Simulation summary

C4MoTa3 [Pm-3m, #221]
functional: r²SCAN
formation energy: -0.47 eV per atom

Mn3O8Sr2 [R-3m, #166]
functional: r²SCAN
formation energy: -2.40 eV per atom

Ni6Ga2Si [P-62m]
functional: PBE
shear modulus: 62 GPa
Young's modulus: 165 GPa

Li6Fe3O10 [C2]
functional: r2SCAN+U
formation energy: -1.69 eV per atom

AgCsF6Fe [C2/c, #15]
functional: r²SCAN
largest altermagnetic splitting: 0.19 eV
mean altermagnetic splitting: 0.039 eV

IK [P63/mmc, #194]
functional: r²SCAN
density: 2.48 g/cm³
energy above competing phases: 67 meV/atom
cohesive energy: 2.70 eV/atom
experiment: IK (B1, Fm-3m): density 3.13 g/cm³; IK (Fm-3m): cohesive energy 124 kcal/mol, or 2.69 eV per atom

As2GeS5 [P21, #4]
functional: r2SCAN+D4
net magnetic moment: 0.00 μB per atom

HfOs [Pm-3m], no spin
functional: PBE
shear modulus: 118 GPa
Young's modulus: 301 GPa

BaCl6Pb2 [P3, #143]
functional: G₀W₀@r2SCAN, before the exciton
theoretical band gap by G0W0, before the exciton: 5.55 eV

KHSO5·H2O [C2/c, #15]
functional: r2SCAN+rVV10
volume: 11.4 Å³ per atom

Ti3V2Ir2Ge [P-4m2]
functional: PBE
largest atomic moment: 1.53 μB
magnetisation: 0.38 T
size of the spin polarisation at Fermi level: 83 %
lead of parallel spins over the best other order: 43 meV per magnetic atom

I6K2Pd [I4/m, #87], start: r²SCAN
functional: GW (G₀W₀@r2SCAN)
theoretical band gap: 1.17 eV

AlPt2Sc [P63/mmc, #194]
functional: r²SCAN
net magnetic moment: 0.00 μB per atom

Al2NiTh [Pmma, #51]
functional: PBEsol
theoretical band gap: 0.00 eV

Ag2GaMnTe4 [Pmn21, #31]
functional: r²SCAN
formation energy: -0.30 eV per atom

Li2PdPb [Fm-3m]
functional: r²SCAN
formation energy: -0.39 eV per atom